Computed values

Pt2NiCuAl5 [P3m1]; GGA-PBEsol; DOS near EF (about ±0.2 eV): 0.503 states/eV per atom